Crystal; System; Functional; Remark; Initial-state contribution to the In 1s binding energy shift from the average over In atoms in the defect-free film [eV]; In 1s binding energy shift without final-state effects, relative to the same atom in the absence of the defect [eV]
amorphous In-Ga-Zn-O (In:Ga:Zn = 4:1:1); "In atom (bonded to 5 O; 3.62 Å from the defect) at interstitial H (charge +1; as a hydroxyl; nearest metals Zn at 2.3 Å, Ga at 2.5 Å, In at 2.6 Å, In at 3.4 Å and In at 3.4 Å)"; r2SCAN meta-GGA; "not checked against measurements; a learned potential made the glass; includes a lasting rearrangement of the glass; without the cell's charged background, about 0.2 eV higher per unit of positive charge; with the core hole its sign may differ"; 0.27; -0.17
am-In2O3; "In atom (bonded to 5 O; 3.44 Å from the defect) at interstitial H (charge -1; as a hydroxyl; nearest metals In at 2.6 Å, In at 2.7 Å, In at 2.9 Å, In at 3.2 Å and In at 3.2 Å)"; r2SCAN meta-GGA; "not checked against measurements; a learned potential made the glass; metals trap two of the electrons, and in HSE06 such forms are almost never as stable as charge +1; includes a lasting rearrangement of the glass; without the cell's charged background, about 0.2 eV higher per unit of positive charge; with the core hole its sign may differ"; 0.06; 0.30
amorphous In-Ga-Zn-O (In:Ga:Zn = 2:1:2); "In atom (bonded to 5 O; 3.60 Å from the defect) at an O vacancy holding one H (charge +1; as H on metal; the missing O was bonded to 1 Ga and 3 Zn; nearest metals Zn at 2.0 Å, Zn at 2.2 Å, Ga at 2.3 Å, Zn at 2.7 Å and Zn at 3.3 Å)"; r2SCAN meta-GGA; "not checked against measurements; a learned potential made the glass; without the cell's charged background, about 0.2 eV higher per unit of positive charge; with the core hole its sign may differ"; 0.21; 0.10
amorphous oxide of In and Zn in the atomic ratio 2:1; "In atom (with a share of the trapped electrons; neighbours O at 2.20, 2.20, 2.25 and 2.30 Å; nearest metal Zn at 2.60 Å; 1.84 Å from the defect) at an O vacancy (charge 0; the missing O was bonded to 1 In and 2 Zn; nearest metals Zn at 1.7 Å, In at 1.8 Å, Zn at 2.4 Å, In at 3.5 Å and In at 3.5 Å)"; r2SCAN meta-GGA; "not checked against measurements; a learned potential made the glass; includes a lasting rearrangement of the glass; with the core hole its sign may differ"; 0.31; 0.22
amorphous In-Ga-Zn-O (In:Ga:Zn = 10:1:1); "In atom (with a share of the trapped electrons; neighbours O at 2.14, 2.14, 2.17 and 2.20 Å; nearest metal Ga at 2.76 Å; 1.41 Å from the defect) at an O vacancy (charge 0; the missing O was bonded to 2 In, 1 Ga and 1 Zn; nearest metals In at 1.4 Å, Ga at 1.7 Å, In at 2.5 Å, Zn at 2.6 Å and In at 3.5 Å)"; r2SCAN meta-GGA; "not checked against measurements; a learned potential made the glass; with the core hole its sign may differ"; -0.17; 0.30
amorphous In-Ga-Zn oxide (In:Ga:Zn = 3:2:1); "In atom (bonded to 6 O; 3.86 Å from the defect) at an O vacancy holding two H (charge +2; as one H on metal and a hydroxyl; the missing O was bonded to 1 In, 1 Ga and 1 Zn; nearest metals Zn at 1.9 Å, Ga at 1.9 Å, In at 2.3 Å, Ga at 3.3 Å and In at 3.7 Å)"; r2SCAN meta-GGA; "not checked against measurements; a learned potential made the glass; without the cell's charged background, about 0.2 eV higher per unit of positive charge; with the core hole its sign may differ"; 0.23; -0.06
amorphous oxide of In and Ga in the atomic ratio 2:1; "In atom (bonded to 5 O; 3.42 Å from the defect) at interstitial H (charge -1; as H on metal; nearest metals Ga at 1.6 Å, In at 2.5 Å, In at 2.8 Å, In at 3.0 Å and Ga at 3.2 Å)"; r2SCAN meta-GGA; "not checked against measurements; a learned potential made the glass; usually not the lowest form at this charge; without the cell's charged background, about 0.2 eV higher per unit of positive charge; with the core hole its sign may differ"; 0.05; 0.00